Simulation summary

bct indium(101) on cubic cadmium sulfide (110); r2SCAN+rVV10; shortest distance across the interface 2.62 Å; interfacial dipole -0.956 eV
lanthanum oxybromide/hafnium diselenide vdW heterojunction; r2SCAN+rVV10 with HSE06 band edges (remark: this method failed a lab check: barrier for holes); valence band lineup (bottom layer measured from the top layer) 2.02 eV
cubic LaRh2(111) on hexagonal molybdenum disulfide (0001); r2SCAN+rVV10 (remark: this method failed a lab check: work of separation); interface separation energy 1.74 J m-2
tellurium dioxide/phosphorene vdW heterojunction; r2SCAN+rVV10 with HSE06 band edges; conduction band lineup (top layer measured from the bottom layer) 0.873 eV